{"formula": "Li₃AgTe₂", "sg": "Cmcm", "xc": "r²SCAN", "E_f [eV/atom]": -0.91}
{"formula": "Ni12Sn3Sb2", "sg": "I4mm", "xc": "r²SCAN", "E_f [eV/atom]": -0.13}
{"formula": "SrCdClF₃", "sg": "P4/nmm", "xc": "r²SCAN", "E_f [eV/atom]": -3.03}
{"formula": "rocksalt RaSe", "sg": "Fm-3m", "xc": "r²SCAN+rVV10", "E_f [eV/atom]": -2.25}